DFT results

Formula & Symmetry & Theory & Result \\
\hline
La$_8$AsSe$_3$S$_4$ & R$\bar{3}$m & r2SCAN+rVV10 & N_5d(E$_F$) of La in states/(eV·La atom) 0.70; N_4f(E$_F$) of La in states/(eV·La atom) 0.16; N_4s(E$_F$) of As in states/(eV·As atom) 0.002; N_4p(E$_F$) of As in states/(eV·As atom) 0.10; N_4p(E$_F$) of Se in states/(eV·Se atom) 0.065; N_3p(E$_F$) of S in states/(eV·S atom) 0.046 \\
Cu2MnTe3 & P21/m & r2SCAN+rVV10 & N_3d(E$_F$) of Cu in states/(eV·Cu atom) 0.16; N_3d(E$_F$) of Mn in states/(eV·Mn atom) 0.24; N_5s(E$_F$) of Te in states/(eV·Te atom) 0.007; N_5p(E$_F$) of Te in states/(eV·Te atom) 0.50 \\
Zn$_2$Ni$_3$Ti$_2$ & R$\bar{3}$m & r²SCAN & N_3d(E$_F$) of Ti in states/(eV·Ti atom) 0.78; N_3d(E$_F$) of Ni in states/(eV·Ni atom) 0.35; N_3d(E$_F$) of Zn in states/(eV·Zn atom) 0.006 \\
CdPuNa$_2$Sb$_2$ & Pmc2$_1$ & r2SCAN+rVV10 & N_6d(E$_F$) of Pu in states/(eV·Pu atom) 0.13; N_5f(E$_F$) of Pu in states/(eV·Pu atom) 1.43; N_4d(E$_F$) of Cd in states/(eV·Cd atom) 0.002; N_5s(E$_F$) of Sb in states/(eV·Sb atom) 0.005; N_5p(E$_F$) of Sb in states/(eV·Sb atom) 0.070 \\
Co$_5$NbMg$_2$B$_2$ & P4/mbm & r²SCAN & N_4d(E$_F$) of Nb in states/(eV·Nb atom) 0.20; N_3d(E$_F$) of Co in states/(eV·Co atom) 0.39; N_2p(E$_F$) of B in states/(eV·B atom) 0.18 \\
La$_8$SiTe$_4$S$_3$ & R$\bar{3}$m & r2SCAN+rVV10 & N_5d(E$_F$) of La in states/(eV·La atom) 0.68; N_4f(E$_F$) of La in states/(eV·La atom) 0.13; N_3p(E$_F$) of Si in states/(eV·Si atom) 0.13; N_5s(E$_F$) of Te in states/(eV·Te atom) 0.002; N_5p(E$_F$) of Te in states/(eV·Te atom) 0.078; N_3p(E$_F$) of S in states/(eV·S atom) 0.039 \\
LaCo2Ga9 & P6/mmm & r²SCAN & N_5d(E$_F$) of La in states/(eV·La atom) 0.68; N_4f(E$_F$) of La in states/(eV·La atom) 0.13; N_3d(E$_F$) of Co in states/(eV·Co atom) 0.57; N_4s(E$_F$) of Ga in states/(eV·Ga atom) 0.062; N_4p(E$_F$) of Ga in states/(eV·Ga atom) 0.091 \\
GaBa$_5$I$_5$ & C2/m & r2SCAN+rVV10 & N_5d(E$_F$) of Ba in states/(eV·Ba atom) 0.25; N_4s(E$_F$) of Ga in states/(eV·Ga atom) 0.002; N_4p(E$_F$) of Ga in states/(eV·Ga atom) 0.83; N_5p(E$_F$) of I in states/(eV·I atom) 0.013 \\
ZnAgY & P6$_3$/mmc & r²SCAN & N_4d(E$_F$) of Y in states/(eV·Y atom) 1.21; N_4d(E$_F$) of Ag in states/(eV·Ag atom) 0.049; N_3d(E$_F$) of Zn in states/(eV·Zn atom) 0.008 \\
MnVB & P$\bar{6}$2m & r²SCAN & N_3d(E$_F$) of V in states/(eV·V atom) 0.26; N_3d(E$_F$) of Mn in states/(eV·Mn atom) 0.50; N_2p(E$_F$) of B in states/(eV·B atom) 0.058 \\
GaRh$_2$Fe$_4$Si & P$\bar{4}$m2 & r²SCAN & N_3d(E$_F$) of Fe in states/(eV·Fe atom) 0.67; N_4d(E$_F$) of Rh in states/(eV·Rh atom) 0.58; N_4s(E$_F$) of Ga in states/(eV·Ga atom) 0.022; N_4p(E$_F$) of Ga in states/(eV·Ga atom) 0.24; N_3p(E$_F$) of Si in states/(eV·Si atom) 0.25 \\
Ba12Rh2Ag5 & C2/m & r²SCAN & N_5d(E$_F$) of Ba in states/(eV·Ba atom) 0.69; N_4d(E$_F$) of Rh in states/(eV·Rh atom) 0.090; N_4d(E$_F$) of Ag in states/(eV·Ag atom) 0.013 \\
Sc6IrAg5 & Immm & r²SCAN & N_3d(E$_F$) of Sc in states/(eV·Sc atom) 0.86; N_5d(E$_F$) of Ir in states/(eV·Ir atom) 0.22; N_4d(E$_F$) of Ag in states/(eV·Ag atom) 0.075 \\
La2Fe3B5 & C2 & r²SCAN & N_5d(E$_F$) of La in states/(eV·La atom) 0.43; N_4f(E$_F$) of La in states/(eV·La atom) 0.054; N_3d(E$_F$) of Fe in states/(eV·Fe atom) 0.69; N_2p(E$_F$) of B in states/(eV·B atom) 0.12 \\
Ta$_3$ScCa$_4$N$_8$ & R$\bar{3}$m & r²SCAN & N_3d(E$_F$) of Ca in states/(eV·Ca atom) 0.13; N_3d(E$_F$) of Sc in states/(eV·Sc atom) 0.11; N_5d(E$_F$) of Ta in states/(eV·Ta atom) 0.52; N_2p(E$_F$) of N in states/(eV·N atom) 0.081 \\
CaPdAl & Imma & r²SCAN & N_3d(E$_F$) of Ca in states/(eV·Ca atom) 0.32; N_4d(E$_F$) of Pd in states/(eV·Pd atom) 0.18; N_3p(E$_F$) of Al in states/(eV·Al atom) 0.51 \\
ScMgPt5Si2 & P4/mmm & r²SCAN & N_3d(E$_F$) of Sc in states/(eV·Sc atom) 0.86; N_5d(E$_F$) of Pt in states/(eV·Pt atom) 0.35; N_3p(E$_F$) of Si in states/(eV·Si atom) 0.35 \\
MgSrBa$_3$ & Pm$\bar{3}$m & r²SCAN & N_5d(E$_F$) of Ba in states/(eV·Ba atom) 1.00; N_4d(E$_F$) of Sr in states/(eV·Sr atom) 0.71 \\
VRhAl5 & P4/mmm & r²SCAN & N_3d(E$_F$) of V in states/(eV·V atom) 1.15; N_4d(E$_F$) of Rh in states/(eV·Rh atom) 0.27; N_3p(E$_F$) of Al in states/(eV·Al atom) 0.19 \\
Cu$_2$RhMg & P4/mmm & r²SCAN & N_4d(E$_F$) of Rh in states/(eV·Rh atom) 1.09; N_3d(E$_F$) of Cu in states/(eV·Cu atom) 0.19 \\
Co$_4$Ti$_3$Sc & P4/mmm & r²SCAN & N_3d(E$_F$) of Sc in states/(eV·Sc atom) 0.31; N_3d(E$_F$) of Ti in states/(eV·Ti atom) 0.62; N_3d(E$_F$) of Co in states/(eV·Co atom) 0.17 \\
YNi3Al2 & P6/mmm & r²SCAN & N_4d(E$_F$) of Y in states/(eV·Y atom) 0.52; N_3d(E$_F$) of Ni in states/(eV·Ni atom) 0.39; N_3p(E$_F$) of Al in states/(eV·Al atom) 0.33 \\
Mg4Rh5Sn & P4/mmm & r²SCAN & N_4d(E$_F$) of Rh in states/(eV·Rh atom) 0.42; N_5s(E$_F$) of Sn in states/(eV·Sn atom) 0.011; N_5p(E$_F$) of Sn in states/(eV·Sn atom) 0.15 \\
Ti2CrB2 & P4/mbm & r²SCAN & N_3d(E$_F$) of Ti in states/(eV·Ti atom) 0.45; N_3d(E$_F$) of Cr in states/(eV·Cr atom) 0.93; N_2p(E$_F$) of B in states/(eV·B atom) 0.067 \\
Ir$_5$Co$_4$ & I4/mmm & r²SCAN & N_3d(E$_F$) of Co in states/(eV·Co atom) 1.08; N_5d(E$_F$) of Ir in states/(eV·Ir atom) 0.88 \\
Au$_5$Rh$_2$Ba$_{12}$ & C2/m & r²SCAN & N_5d(E$_F$) of Ba in states/(eV·Ba atom) 0.70; N_4d(E$_F$) of Rh in states/(eV·Rh atom) 0.077; N_5d(E$_F$) of Au in states/(eV·Au atom) 0.022 \\
Ga$_4$Pd$_6$Sr & P$\bar{6}$m2 & r²SCAN & N_4d(E$_F$) of Sr in states/(eV·Sr atom) 0.46; N_4d(E$_F$) of Pd in states/(eV·Pd atom) 0.24; N_4s(E$_F$) of Ga in states/(eV·Ga atom) 0.063; N_4p(E$_F$) of Ga in states/(eV·Ga atom) 0.41 \\
Sn$_2$PuSb & P4/mmm & r2SCAN+rVV10 & N_6d(E$_F$) of Pu in states/(eV·Pu atom) 0.24; N_5f(E$_F$) of Pu in states/(eV·Pu atom) 1.44; N_5s(E$_F$) of Sn in states/(eV·Sn atom) 0.051; N_5p(E$_F$) of Sn in states/(eV·Sn atom) 0.29; N_5s(E$_F$) of Sb in states/(eV·Sb atom) 0.028; N_5p(E$_F$) of Sb in states/(eV·Sb atom) 0.27 \\
BiPt$_4$P & C2/m & r²SCAN & N_5d(E$_F$) of Pt in states/(eV·Pt atom) 0.31; N_6s(E$_F$) of Bi in states/(eV·Bi atom) 0.007; N_6p(E$_F$) of Bi in states/(eV·Bi atom) 0.31; N_3p(E$_F$) of P in states/(eV·P atom) 0.22 \\
Ti$_3$Hf$_2$Ge$_4$ & P2$_1$/c & r²SCAN & N_5d(E$_F$) of Hf in states/(eV·Hf atom) 0.66; N_3d(E$_F$) of Ti in states/(eV·Ti atom) 1.12; N_4s(E$_F$) of Ge in states/(eV·Ge atom) 0.008; N_4p(E$_F$) of Ge in states/(eV·Ge atom) 0.097 \\
Ag7SnTe6 & R3 & r2SCAN+rVV10 & N_4d(E$_F$) of Ag in states/(eV·Ag atom) 0.14; N_5s(E$_F$) of Sn in states/(eV·Sn atom) 0.22; N_5p(E$_F$) of Sn in states/(eV·Sn atom) 0.12; N_5s(E$_F$) of Te in states/(eV·Te atom) 0.010; N_5p(E$_F$) of Te in states/(eV·Te atom) 0.76 \\
γ2′-CdAu & - & r²SCAN & N_5d(E$_F$) of Au in states/(eV·Au atom) 0.049; N_4d(E$_F$) of Cd in states/(eV·Cd atom) 0.005 \\